Relaxed structures from a DFT study of Cl on C's site at the Si core of the basal 90° Shockley partial in SiC (P63mc)

They can include metastable forms and reference structures, such as a clean host or a free molecule. Learned potentials proposed many of the starting structures, and made any amorphous part.

The defect in the dipole's cell (C447ClSi448, charge +1), relaxed in r2SCAN:
896
Lattice="19.5527 -20.1928 -1.5565 17.7566 20.1928 1.5522 0 0 12.3107" pbc="T T T"
Si 8.973 -2.385 -0.185
C 8.887 -5.5 -0.064
C 17.58 -17.962 -0.024
Si 19.374 -17.342 -0.016
C 19.457 -15.45 -0.016
Si 15.952 -14.777 -0.02
Si 21.246 -14.828 -0.015
C 15.977 -12.892 -0.016
C 21.283 -12.927 -0.015
Si 14.213 -12.258 -0.017
Si 19.514 -12.29 -0.014
Si 24.852 -12.322 -0.019
C 14.206 -10.389 -0.015
C 19.519 -10.398 -0.012
C 24.862 -10.41 -0.012
Si 12.43 -9.779 -0.017
Si 17.742 -9.763 -0.012
Si 23.078 -9.771 -0.01
Si 28.432 -9.778 -0.013
C 12.41 -7.908 -0.02
C 17.717 -7.872 -0.01
C 23.066 -7.861 -0.005
C 28.438 -7.843 -0.004
Si 8.881 -7.348 -0.037
Si 14.17 -7.276 -0.012
Si 19.485 -7.245 -0.007
Si 24.844 -7.23 -0.005
Si 30.235 -7.226 -0.018
C 14.128 -5.401 -0.007
C 19.432 -5.355 -0.002
C 24.807 -5.32 0.002
C 30.259 -5.307 -0.026
Si 10.642 -4.883 -0.019
Si 5.406 -4.811 -0.023
Si 15.872 -4.746 -0.003
Si 21.194 -4.715 -0.001
Si 26.584 -4.697 -0.004
Si 32.081 -4.695 -0.015
C 10.652 -3.053 -0.008
C 5.488 -2.926 -0.02
C 15.773 -2.856 0.006
C 21.084 -2.819 0.002
C 32.148 -2.787 -0.021
Si 13.988 -2.253 0.006
Si 3.788 -2.239 0.008
Si 19.264 -2.202 0.005
Si 24.626 -2.131 0.025
Si 30.367 -2.101 -0.048
C 13.788 -0.366 0.031
C 19.066 -0.316 0.011
C 24.324 -0.258 -0.008
C 36.007 -0.303 -0.011
C 26.519 -2.75 0.053
C 4.054 -0.348 0.068
Si 5.932 0.24 0.121
Si 11.993 0.228 0.073
Si 27.489 0.633 0.239
Si 9.407 0.203 1.202
Si 29.851 0.553 1.305
C 8.07 -3.027 1.362
Si 25.245 0.514 1.427
C 8.97 2.093 1.413
C 20.232 -17.982 1.527
C 22.121 -15.471 1.526
C 16.809 -15.426 1.518
Si 23.921 -14.859 1.521
Si 18.589 -14.807 1.522
C 13.33 -12.867 1.521
C 18.625 -12.912 1.524
C 23.953 -12.948 1.522
Si 16.862 -12.273 1.523
Si 22.177 -12.306 1.524
C 11.55 -10.399 1.523
C 16.861 -10.392 1.525
C 22.186 -10.407 1.527
C 27.538 -10.421 1.525
Si 9.773 -9.798 1.521
Si 15.085 -9.768 1.525
Si 20.405 -9.769 1.528
Si 25.757 -9.775 1.528
C 9.764 -7.936 1.509
C 15.062 -7.887 1.525
C 20.384 -7.869 1.532
C 25.754 -7.851 1.535
Si 11.528 -7.318 1.525
Si 16.822 -7.254 1.53
Si 22.157 -7.242 1.535
Si 27.541 -7.219 1.54
C 6.254 -5.455 1.514
C 11.507 -5.459 1.529
C 16.77 -5.37 1.535
C 22.109 -5.346 1.539
Si 8.027 -4.875 1.456
Si 13.24 -4.783 1.531
Si 18.523 -4.728 1.538
Si 23.877 -4.705 1.546
Si 29.4 -4.703 1.527
C 2.885 -2.872 1.539
C 13.167 -2.894 1.544
C 18.412 -2.835 1.543
C 23.771 -2.803 1.55
C 29.408 -2.792 1.507
Si 6.371 -2.359 1.525
Si 11.395 -2.309 1.527
Si 16.609 -2.217 1.547
Si 21.935 -2.187 1.545
Si 33.104 -2.168 1.519
C 1.343 -0.318 1.546
C 21.722 -0.302 1.543
C 33.35 -0.276 1.492
Si 19.91 0.325 1.549
Si 35.159 0.339 1.519
C 3.354 2.191 1.548
C 19.739 2.217 1.548
C 30.095 2.389 1.506
Si 5.184 2.791 1.542
Si 10.756 2.754 1.516
Si 16.159 2.82 1.55
Si 21.482 2.861 1.545
Si 31.879 2.936 1.515
C 5.25 4.691 1.534
C 10.691 4.656 1.532
C 16.072 4.71 1.545
C 21.405 4.746 1.547
C 31.934 4.811 1.528
Si 7.058 5.3 1.508
Si 12.472 5.311 1.541
Si 17.842 5.353 1.545
Si 23.154 5.403 1.549
Si 28.434 5.484 1.537
C 7.078 7.221 1.528
C 12.446 7.222 1.542
C 17.8 7.249 1.544
C 23.122 7.282 1.545
C 28.429 7.341 1.537
Si 10.656 7.845 1.539
Si 16.015 7.867 1.544
Si 21.344 7.887 1.544
Si 26.653 7.929 1.543
C 10.658 9.765 1.543
C 16.007 9.763 1.544
C 21.329 9.765 1.542
C 26.644 9.786 1.535
Si 14.23 10.398 1.545
Si 19.558 10.395 1.543
Si 24.866 10.389 1.538
C 14.249 12.307 1.548
C 19.57 12.286 1.543
C 24.864 12.255 1.533
Si 16.039 12.928 1.546
Si 21.345 12.899 1.541
C 16.091 14.823 1.548
C 21.386 14.781 1.541
Si 17.889 15.449 1.547
Si 16.252 17.995 1.548
C 27.534 -5.268 1.557
Si 27.507 -2.614 1.604
C 11.157 -0.42 1.594
C 16.397 -0.332 1.565
Si 3.152 0.3 1.564
Si 14.574 0.284 1.587
C 14.387 2.177 1.553
C 24.956 2.358 1.552
Si 26.683 2.993 1.582
C 26.68 4.851 1.574
C 17.999 17.346 1.552
C 6.745 -0.524 1.756
Cl 27.932 -0.688 2.538
C 8.277 -0.527 2.47
Si 8.807 -2.357 2.905
C 30.681 -0.185 2.918
Si 8.881 -7.334 3.043
C 8.876 -5.476 3.019
Si 10.616 -4.827 3.049
C 24.477 -0.257 3.02
Si 32.506 0.385 3.005
Si 7.944 2.714 2.971
C 7.956 4.636 3.026
C 17.571 -17.961 3.052
Si 19.367 -17.342 3.061
C 19.453 -15.449 3.062
Si 15.96 -14.769 3.06
Si 21.243 -14.828 3.063
C 15.981 -12.888 3.063
C 21.282 -12.927 3.064
Si 14.213 -12.266 3.064
Si 19.512 -12.29 3.065
Si 24.854 -12.325 3.059
C 14.208 -10.396 3.064
C 19.518 -10.399 3.067
C 24.863 -10.413 3.067
Si 12.433 -9.785 3.061
Si 17.741 -9.765 3.066
Si 23.075 -9.777 3.068
Si 28.432 -9.778 3.067
C 12.417 -7.919 3.058
C 17.716 -7.873 3.069
C 23.059 -7.873 3.073
C 28.438 -7.844 3.079
Si 14.172 -7.278 3.063
Si 19.484 -7.246 3.072
Si 24.834 -7.247 3.078
Si 30.233 -7.224 3.079
C 14.131 -5.402 3.066
C 19.43 -5.356 3.077
C 24.789 -5.354 3.086
C 30.254 -5.301 3.087
Si 5.407 -4.817 3.063
Si 15.872 -4.744 3.074
Si 21.192 -4.717 3.08
Si 26.561 -4.742 3.145
Si 32.077 -4.691 3.072
C 5.494 -2.94 3.071
C 10.574 -2.934 3.057
C 15.771 -2.852 3.083
C 21.079 -2.823 3.083
C 32.142 -2.781 3.066
Si 3.783 -2.249 3.078
Si 13.979 -2.246 3.088
Si 19.262 -2.203 3.083
Si 24.658 -2.159 3.072
Si 30.36 -2.094 3.052
C 3.972 -0.352 3.106
C 13.703 -0.365 3.143
C 19.058 -0.318 3.079
C 35.997 -0.301 3.065
Si 5.766 0.238 3.144
Si 0.503 0.32 3.087
Si 17.254 0.31 3.091
Si 22.587 0.351 3.056
C 6.07 2.127 3.066
C 11.666 2.119 3.088
C 17.078 2.203 3.085
C 22.374 2.238 3.084
C 32.704 2.274 3.052
Si 2.489 2.827 3.089
Si 13.457 2.78 3.092
Si 18.833 2.841 3.083
Si 24.088 2.919 3.094
Si 34.488 2.878 3.062
Si 29.307 3.031 3.072
C 13.381 4.679 3.082
C 18.747 4.728 3.083
C 24.042 4.794 3.096
C 29.307 4.872 3.074
Si 9.761 5.272 3.066
Si 15.161 5.332 3.084
Si 20.505 5.372 3.083
Si 25.785 5.458 3.096
Si 31.083 5.457 3.071
C 9.759 7.201 3.076
C 15.124 7.236 3.083
C 20.466 7.26 3.082
C 25.772 7.32 3.085
Si 7.978 7.85 3.071
Si 13.335 7.855 3.083
Si 18.685 7.877 3.082
Si 23.994 7.909 3.083
Si 29.314 7.935 3.076
C 13.332 9.763 3.084
C 18.672 9.764 3.082
C 23.983 9.773 3.078
Si 11.554 10.409 3.083
Si 16.899 10.397 3.083
Si 22.21 10.392 3.08
C 11.566 12.335 3.087
C 16.917 12.297 3.084
C 22.215 12.271 3.079
Si 13.364 12.948 3.085
Si 18.698 12.917 3.083
Si 23.988 12.871 3.072
C 18.75 14.807 3.085
C 13.403 14.853 3.086
Si 20.536 15.427 3.083
Si 15.217 15.468 3.085
C 15.315 17.368 3.084
Si 18.908 17.978 3.091
C 26.486 -2.862 3.157
Si 11.823 0.219 3.189
C 27.548 2.384 3.168
Si 27.87 0.8 4.036
Si 8.34 0.212 4.293
C 8.056 -3.005 4.495
Si 30.05 0.57 4.514
C 8.798 2.079 4.502
C 20.23 -17.98 4.599
C 22.12 -15.469 4.601
C 16.809 -15.43 4.599
Si 23.921 -14.857 4.596
Si 18.589 -14.808 4.603
C 13.324 -12.88 4.601
C 18.624 -12.913 4.604
C 23.953 -12.947 4.598
Si 16.86 -12.276 4.604
Si 22.177 -12.305 4.603
C 11.551 -10.401 4.6
C 16.86 -10.394 4.606
C 22.187 -10.406 4.608
C 27.538 -10.422 4.603
Si 9.774 -9.799 4.595
Si 15.085 -9.767 4.603
Si 20.406 -9.767 4.607
Si 25.757 -9.775 4.608
C 9.765 -7.938 4.582
C 15.061 -7.886 4.604
C 20.386 -7.867 4.611
C 25.754 -7.854 4.616
Si 11.527 -7.315 4.588
Si 16.822 -7.254 4.608
Si 22.16 -7.238 4.614
Si 27.542 -7.218 4.631
C 6.255 -5.46 4.596
C 11.506 -5.453 4.582
C 16.769 -5.369 4.613
C 22.113 -5.338 4.62
Si 8.018 -4.865 4.555
Si 13.246 -4.794 4.605
Si 18.522 -4.727 4.616
Si 23.884 -4.693 4.626
Si 29.331 -4.626 4.618
C 2.887 -2.866 4.618
C 13.182 -2.915 4.616
C 18.412 -2.835 4.621
C 23.795 -2.783 4.625
C 29.324 -2.648 4.613
Si 11.414 -2.362 4.628
Si 6.375 -2.299 4.607
Si 16.611 -2.217 4.622
Si 21.942 -2.18 4.619
Si 33.108 -2.168 4.595
C 1.357 -0.319 4.634
C 16.412 -0.331 4.629
C 21.711 -0.297 4.589
C 33.321 -0.271 4.568
Si 14.6 0.287 4.644
Si 19.901 0.326 4.608
Si 35.143 0.342 4.594
C 3.368 2.185 4.63
C 14.403 2.179 4.626
C 19.729 2.217 4.62
C 24.957 2.288 4.644
C 30.17 2.422 4.609
Si 10.687 2.681 4.6
Si 5.204 2.777 4.626
Si 16.167 2.823 4.624
Si 21.47 2.862 4.619
Si 31.918 2.963 4.604
C 10.658 4.615 4.611
C 5.257 4.681 4.614
C 16.077 4.712 4.622
C 21.4 4.747 4.621
C 31.95 4.828 4.61
C 26.664 4.861 4.647
Si 7.065 5.286 4.588
Si 12.456 5.291 4.618
Si 17.844 5.354 4.622
Si 23.144 5.416 4.622
Si 28.434 5.467 4.624
C 7.08 7.213 4.605
C 12.438 7.211 4.619
C 17.802 7.249 4.621
C 23.118 7.29 4.62
C 28.429 7.329 4.617
Si 10.654 7.845 4.616
Si 16.016 7.868 4.621
Si 21.34 7.89 4.621
Si 26.652 7.926 4.621
C 10.658 9.765 4.62
C 16.007 9.764 4.621
C 21.327 9.767 4.619
C 26.644 9.782 4.613
Si 14.23 10.401 4.621
Si 19.556 10.396 4.621
Si 24.867 10.39 4.615
C 14.248 12.31 4.623
C 19.569 12.286 4.621
C 24.866 12.259 4.61
Si 16.039 12.93 4.622
Si 21.344 12.898 4.619
C 16.09 14.826 4.623
C 21.386 14.779 4.62
Si 17.888 15.451 4.624
C 17.996 17.349 4.628
Si 16.246 17.996 4.623
C 27.531 -5.296 4.655
Si 27.368 -2.1 4.704
C 6.594 -0.404 4.686
Si 3.179 0.295 4.662
Si 25.097 0.383 4.654
Si 26.639 3.027 4.686
C 11.027 -0.533 4.838
C 26.822 -0.264 5.012
C 9.484 -0.554 5.513
Si 8.973 -2.385 5.97
C 17.585 -17.964 6.132
Si 19.376 -17.342 6.14
C 19.458 -15.45 6.14
Si 15.945 -14.788 6.137
Si 21.246 -14.828 6.142
C 15.972 -12.9 6.14
C 21.284 -12.927 6.143
Si 14.209 -12.265 6.138
Si 19.514 -12.29 6.142
Si 24.852 -12.322 6.137
C 14.205 -10.394 6.139
C 19.519 -10.398 6.145
C 24.863 -10.411 6.146
Si 12.43 -9.779 6.137
Si 17.742 -9.763 6.144
Si 23.08 -9.768 6.146
Si 28.434 -9.78 6.146
C 12.411 -7.908 6.134
C 17.718 -7.872 6.146
Si 8.881 -7.348 6.118
Si 14.17 -7.276 6.142
Si 19.485 -7.244 6.15
Si 30.233 -7.22 6.143
C 8.888 -5.5 6.091
C 14.128 -5.401 6.148
C 30.257 -5.301 6.137
Si 10.642 -4.883 6.136
Si 5.406 -4.811 6.132
Si 32.079 -4.695 6.143
C 10.652 -3.053 6.147
C 5.488 -2.926 6.135
C 32.16 -2.788 6.133
Si 30.378 -2.119 6.125
C 35.998 -0.302 6.13
C 30.68 -0.223 6.08
Si 32.519 0.376 6.12
C 11.694 2.12 6.143
C 32.708 2.263 6.143
Si 7.955 2.718 6.09
Si 34.491 2.873 6.15
C 7.96 4.639 6.126
Si 9.762 5.275 6.146
Si 7.979 7.85 6.148
C 23.07 -7.856 6.151
C 28.443 -7.854 6.158
Si 24.851 -7.218 6.155
C 19.431 -5.353 6.155
C 24.82 -5.304 6.165
Si 15.872 -4.745 6.152
Si 21.193 -4.712 6.157
Si 26.609 -4.648 6.208
C 15.774 -2.855 6.161
C 21.082 -2.815 6.159
Si 13.989 -2.252 6.162
Si 3.788 -2.239 6.163
Si 19.263 -2.199 6.16
Si 24.633 -2.129 6.194
C 13.789 -0.365 6.186
C 4.054 -0.348 6.222
C 19.064 -0.313 6.16
C 24.218 -0.264 6.151
Si 11.994 0.228 6.228
Si 0.495 0.322 6.156
Si 17.247 0.311 6.171
Si 22.479 0.348 6.153
C 6.101 2.136 6.182
C 17.074 2.202 6.166
C 22.344 2.243 6.16
C 27.52 2.331 6.205
Si 2.486 2.83 6.162
Si 13.47 2.792 6.156
Si 18.83 2.839 6.163
Si 24.055 2.943 6.163
Si 29.281 2.964 6.171
C 13.386 4.685 6.158
C 18.746 4.726 6.162
C 24.029 4.809 6.158
C 29.295 4.83 6.16
Si 15.164 5.335 6.159
Si 20.504 5.371 6.161
Si 31.07 5.438 6.152
Si 25.777 5.461 6.18
C 9.761 7.203 6.154
C 15.127 7.237 6.159
C 20.466 7.26 6.16
C 25.769 7.321 6.163
Si 13.337 7.854 6.157
Si 18.684 7.877 6.16
Si 23.991 7.91 6.16
Si 29.313 7.933 6.154
C 13.334 9.761 6.159
C 18.672 9.764 6.16
C 23.982 9.774 6.155
Si 11.556 10.404 6.161
Si 16.898 10.397 6.16
Si 22.209 10.392 6.157
C 11.572 12.324 6.165
C 16.916 12.297 6.161
C 22.215 12.271 6.156
Si 13.366 12.946 6.162
Si 18.698 12.918 6.16
Si 23.989 12.869 6.151
C 18.749 14.809 6.161
C 13.409 14.85 6.162
Si 20.536 15.43 6.161
Si 15.218 15.468 6.162
C 15.317 17.37 6.159
Si 18.909 17.979 6.17
C 26.556 -2.72 6.275
Si 5.932 0.24 6.276
Si 27.115 0.523 6.674
Si 9.407 0.203 7.357
C 8.07 -3.027 7.517
Si 8.027 -4.874 7.611
C 33.374 -0.281 7.645
Si 25.035 0.542 7.624
C 8.971 2.093 7.568
C 20.236 -17.982 7.682
C 22.122 -15.47 7.682
C 16.811 -15.428 7.674
Si 23.922 -14.858 7.676
Si 18.59 -14.807 7.677
C 13.328 -12.871 7.677
C 18.625 -12.912 7.679
C 23.953 -12.947 7.678
Si 16.86 -12.276 7.677
Si 22.179 -12.302 7.681
C 11.55 -10.398 7.676
C 16.86 -10.394 7.68
C 22.189 -10.401 7.684
C 27.538 -10.422 7.682
Si 9.772 -9.797 7.676
Si 15.085 -9.768 7.678
Si 20.407 -9.766 7.684
Si 25.759 -9.769 7.684
C 9.763 -7.935 7.665
C 15.062 -7.887 7.68
C 20.388 -7.866 7.688
C 25.76 -7.845 7.691
Si 11.528 -7.318 7.679
Si 16.822 -7.253 7.685
Si 22.162 -7.234 7.69
Si 27.547 -7.208 7.698
C 6.254 -5.454 7.669
C 11.507 -5.459 7.684
C 16.77 -5.369 7.691
C 22.113 -5.337 7.696
C 27.556 -5.285 7.715
Si 13.24 -4.783 7.686
Si 18.522 -4.726 7.693
Si 23.884 -4.687 7.702
Si 29.383 -4.668 7.69
C 2.884 -2.872 7.693
C 13.167 -2.893 7.7
C 18.412 -2.832 7.699
C 23.769 -2.79 7.713
C 29.456 -2.768 7.688
Si 6.371 -2.358 7.68
Si 11.395 -2.309 7.683
Si 16.61 -2.215 7.703
Si 21.931 -2.178 7.705
Si 33.119 -2.174 7.675
C 11.157 -0.42 7.749
C 1.341 -0.318 7.696
C 16.4 -0.33 7.721
C 21.688 -0.296 7.709
Si 3.151 0.3 7.717
Si 14.575 0.285 7.742
Si 19.893 0.327 7.709
Si 35.171 0.338 7.67
Si 29.944 0.398 7.666
C 3.354 2.191 7.702
C 14.388 2.177 7.708
C 19.728 2.218 7.705
C 30.091 2.294 7.699
C 24.902 2.4 7.714
Si 5.184 2.791 7.697
Si 10.756 2.754 7.672
Si 16.16 2.82 7.705
Si 21.468 2.865 7.704
Si 31.869 2.903 7.687
C 5.25 4.691 7.69
C 10.691 4.656 7.687
C 16.073 4.71 7.701
C 21.399 4.749 7.703
C 31.925 4.787 7.689
C 26.668 4.852 7.717
Si 7.058 5.299 7.664
Si 12.473 5.311 7.696
Si 17.843 5.353 7.701
Si 23.144 5.41 7.707
Si 28.428 5.473 7.694
C 7.078 7.221 7.683
C 12.447 7.221 7.697
C 17.801 7.249 7.7
C 23.118 7.287 7.7
C 28.426 7.334 7.69
Si 10.657 7.844 7.695
Si 16.015 7.867 7.699
Si 21.341 7.889 7.699
Si 26.651 7.931 7.697
C 10.66 9.762 7.699
C 16.007 9.763 7.699
C 21.328 9.766 7.697
C 26.644 9.787 7.689
Si 14.23 10.399 7.699
Si 19.557 10.396 7.698
Si 24.865 10.389 7.693
C 14.249 12.308 7.7
C 19.569 12.287 7.698
C 24.864 12.255 7.689
Si 16.038 12.929 7.7
Si 21.345 12.9 7.696
C 16.09 14.825 7.7
C 21.386 14.781 7.696
Si 17.888 15.45 7.701
C 17.997 17.347 7.704
Si 16.248 17.995 7.698
Si 27.662 -2.113 7.776
Si 26.655 3 7.751
C 6.745 -0.524 7.912
C 28.188 -0.257 7.916
C 8.277 -0.527 8.626
Si 8.806 -2.357 9.06
C 30.834 -0.244 9.15
Si 7.944 2.714 9.126
C 17.582 -17.962 9.21
Si 19.373 -17.341 9.217
C 19.456 -15.449 9.217
Si 15.958 -14.772 9.213
Si 21.245 -14.826 9.218
C 15.981 -12.889 9.217
C 21.282 -12.925 9.219
Si 14.214 -12.261 9.215
Si 19.513 -12.289 9.219
Si 24.855 -12.323 9.214
C 14.208 -10.392 9.217
C 19.519 -10.397 9.222
C 24.865 -10.41 9.221
Si 12.433 -9.784 9.215
Si 17.741 -9.764 9.22
Si 23.082 -9.766 9.223
Si 28.434 -9.777 9.222
C 12.417 -7.918 9.213
C 17.717 -7.872 9.224
C 23.073 -7.854 9.228
C 28.443 -7.848 9.233
Si 8.88 -7.334 9.199
Si 14.172 -7.277 9.218
Si 19.485 -7.244 9.226
Si 24.854 -7.214 9.229
Si 30.235 -7.219 9.232
C 8.876 -5.476 9.174
C 14.131 -5.402 9.221
C 19.43 -5.354 9.232
C 24.827 -5.3 9.235
C 30.26 -5.297 9.241
Si 5.406 -4.817 9.218
Si 10.616 -4.827 9.204
Si 15.871 -4.744 9.229
Si 21.192 -4.713 9.234
Si 32.087 -4.7 9.228
Si 26.615 -4.635 9.235
C 5.493 -2.94 9.226
C 10.574 -2.934 9.212
C 15.77 -2.851 9.239
C 21.077 -2.819 9.241
C 32.181 -2.802 9.229
Si 3.782 -2.249 9.233
Si 13.979 -2.246 9.244
Si 19.261 -2.2 9.241
Si 24.676 -2.126 9.22
Si 30.416 -2.11 9.217
C 19.056 -0.316 9.246
C 36.009 -0.303 9.219
C 24.395 -0.243 9.202
Si 0.509 0.32 9.241
Si 22.55 0.357 9.232
Si 32.579 0.366 9.194
C 6.07 2.127 9.221
C 11.667 2.119 9.243
C 17.077 2.203 9.244
C 22.357 2.245 9.246
C 32.719 2.261 9.218
Si 2.491 2.827 9.244
Si 13.458 2.78 9.248
Si 18.831 2.842 9.243
Si 34.495 2.876 9.221
Si 29.285 3.015 9.231
C 7.956 4.636 9.182
C 13.381 4.678 9.238
C 18.747 4.728 9.241
C 29.304 4.866 9.224
Si 9.761 5.272 9.221
Si 15.161 5.332 9.24
Si 20.504 5.373 9.242
Si 25.779 5.466 9.249
Si 31.076 5.45 9.227
C 9.759 7.201 9.232
C 15.125 7.236 9.239
C 20.466 7.261 9.239
C 25.768 7.326 9.235
Si 7.978 7.85 9.227
Si 13.336 7.855 9.238
Si 18.685 7.877 9.238
Si 23.992 7.912 9.238
Si 29.313 7.936 9.228
C 13.333 9.763 9.239
C 18.672 9.764 9.237
C 23.981 9.775 9.233
Si 11.555 10.409 9.238
Si 16.898 10.398 9.238
Si 22.209 10.393 9.235
C 11.568 12.335 9.243
C 16.916 12.297 9.238
C 22.214 12.272 9.234
Si 13.366 12.946 9.24
Si 18.698 12.917 9.238
Si 23.988 12.872 9.227
C 13.408 14.848 9.239
C 18.749 14.807 9.239
Si 20.536 15.427 9.237
Si 15.221 15.465 9.24
C 15.326 17.364 9.239
Si 18.907 17.978 9.244
C 26.57 -2.697 9.25
C 3.97 -0.352 9.261
C 13.703 -0.365 9.299
Si 5.765 0.238 9.299
Si 11.823 0.219 9.344
Si 17.253 0.311 9.251
C 27.535 2.383 9.284
Si 24.066 2.941 9.264
C 24.032 4.81 9.256
Si 27.903 0.57 9.588
Si 8.339 0.212 10.448
Si 30 0.558 10.607
C 9.764 -7.938 10.737
Si 11.527 -7.315 10.743
C 11.505 -5.453 10.737
Si 8.018 -4.865 10.71
C 8.056 -3.005 10.651
C 33.381 -0.281 10.741
C 8.798 2.079 10.658
Si 7.065 5.286 10.743
C 20.232 -17.98 10.757
C 22.121 -15.468 10.756
C 16.81 -15.428 10.753
Si 23.921 -14.857 10.751
Si 18.59 -14.807 10.756
C 13.331 -12.863 10.754
C 18.625 -12.912 10.758
C 23.953 -12.946 10.752
Si 16.861 -12.273 10.757
Si 22.178 -12.303 10.757
C 11.55 -10.397 10.755
C 16.86 -10.392 10.759
C 22.188 -10.402 10.76
C 27.538 -10.421 10.758
Si 9.773 -9.798 10.75
Si 15.085 -9.766 10.757
Si 20.407 -9.766 10.761
Si 25.758 -9.771 10.76
C 15.061 -7.884 10.759
C 20.388 -7.865 10.764
C 25.757 -7.846 10.767
Si 16.821 -7.253 10.762
Si 22.163 -7.234 10.766
Si 27.542 -7.207 10.767
C 6.255 -5.46 10.751
C 16.769 -5.369 10.768
C 22.118 -5.335 10.771
C 27.533 -5.271 10.777
Si 13.246 -4.794 10.76
Si 18.522 -4.727 10.771
Si 23.889 -4.683 10.768
Si 29.337 -4.619 10.762
C 2.888 -2.866 10.774
C 13.181 -2.915 10.771
C 18.41 -2.835 10.778
C 23.803 -2.777 10.772
C 29.332 -2.634 10.755
Si 11.414 -2.362 10.783
Si 6.374 -2.299 10.763
Si 16.61 -2.217 10.779
Si 21.945 -2.179 10.774
Si 33.128 -2.172 10.757
Si 27.396 -2.065 10.827
C 6.593 -0.404 10.841
C 1.358 -0.319 10.792
C 16.41 -0.331 10.787
C 21.718 -0.297 10.771
Si 3.18 0.295 10.819
Si 14.599 0.287 10.801
Si 19.905 0.326 10.778
Si 35.173 0.339 10.759
Si 25.156 0.395 10.773
C 3.369 2.185 10.786
C 14.403 2.179 10.782
C 19.731 2.218 10.782
C 24.972 2.292 10.783
C 30.153 2.415 10.757
Si 10.686 2.681 10.755
Si 5.204 2.777 10.781
Si 16.167 2.823 10.781
Si 21.473 2.863 10.785
Si 26.665 3.019 10.796
Si 31.906 2.953 10.757
C 10.658 4.615 10.767
C 5.258 4.681 10.77
C 16.077 4.712 10.778
C 21.401 4.749 10.782
C 31.949 4.824 10.763
C 26.662 4.869 10.779
Si 12.456 5.291 10.773
Si 17.844 5.355 10.779
Si 23.146 5.419 10.787
Si 28.427 5.483 10.765
C 7.08 7.213 10.761
C 12.438 7.211 10.775
C 17.802 7.25 10.778
C 23.118 7.292 10.78
C 28.427 7.342 10.766
Si 10.655 7.845 10.771
Si 16.016 7.868 10.777
Si 21.341 7.891 10.778
Si 26.65 7.928 10.774
C 10.659 9.763 10.775
C 16.008 9.763 10.777
C 21.327 9.767 10.775
C 26.642 9.784 10.768
Si 14.231 10.4 10.777
Si 19.556 10.396 10.776
Si 24.866 10.391 10.77
C 14.25 12.309 10.778
C 19.569 12.286 10.776
C 24.865 12.26 10.766
Si 16.04 12.928 10.778
Si 21.344 12.899 10.774
C 16.092 14.823 10.778
C 21.385 14.779 10.775
Si 17.89 15.45 10.779
C 18.001 17.347 10.784
Si 16.253 17.994 10.779
C 26.927 -0.227 10.92
C 11.026 -0.533 10.993
C 9.483 -0.554 11.669
C 30.711 -0.217 12.181
Si 7.955 2.718 12.246
Si 0.499 0.322 12.318
Si 17.247 0.31 12.33
Si 22.543 0.349 12.314
Si 32.528 0.374 12.257
C 6.101 2.136 12.337
C 11.693 2.12 12.299
C 17.076 2.202 12.323
C 22.371 2.242 12.318
C 32.709 2.265 12.293
C 27.524 2.472 12.326
Si 2.487 2.83 12.318
Si 13.469 2.792 12.311
Si 18.833 2.839 12.321
Si 24.091 2.926 12.316
Si 34.492 2.875 12.301
Si 29.279 3.041 12.283
C 7.96 4.639 12.281
C 13.386 4.686 12.313
C 18.747 4.726 12.319
C 24.042 4.798 12.317
C 29.306 4.886 12.299
Si 9.761 5.276 12.301
Si 15.164 5.336 12.315
Si 20.505 5.371 12.319
Si 25.791 5.451 12.33
Si 31.079 5.461 12.3
C 9.76 7.204 12.309
C 15.126 7.237 12.315
C 20.466 7.26 12.317
C 25.774 7.317 12.319
Si 7.978 7.851 12.303
Si 13.337 7.854 12.312
Si 18.685 7.877 12.317
Si 23.996 7.908 12.317
Si 29.314 7.938 12.307
C 13.335 9.761 12.314
C 18.672 9.764 12.315
C 23.984 9.773 12.311
Si 11.557 10.403 12.314
Si 16.898 10.397 12.316
Si 22.21 10.392 12.313
C 11.574 12.322 12.318
C 16.916 12.297 12.317
C 22.215 12.271 12.312
Si 13.369 12.943 12.319
Si 18.698 12.918 12.316
Si 23.989 12.869 12.306
C 13.414 14.845 12.321
C 18.75 14.808 12.318
Si 20.537 15.429 12.317
Si 15.224 15.464 12.319
C 15.331 17.362 12.32
Si 18.911 17.979 12.327
